crystal	case	method	remark	quadrupole coupling constant C_Q of ¹¹⁵In [MHz]
amorphous In-Ga-O with In:Ga = 3:1	In atom (bonded to 6 O; to 5 O without the defect; 3.27 Å from the defect) at interstitial H (charge -1; as H on metal; nearest metals Ga at 1.6 Å, In at 2.4 Å, In at 3.1 Å, In at 3.3 Å and Ga at 3.6 Å)	HSE06 on r2SCAN geometries	such values missed their lab check, which had only other elements; a learned potential made the glass; usually not the lowest form at this charge; includes a lasting rearrangement of the glass	293